Calculated properties

Calculations on a Zr–W defect pair (Zr_{Hf}–W_{Hf}) in monoclinic HfO2 (space group P2_1/c) with HSE yield a net spin moment (charge +2) of 0 μB, a net spin moment (charge +1) of 1 μB, a net spin moment (charge 0) of 2 μB and a net spin moment (charge -1) of 1 μB.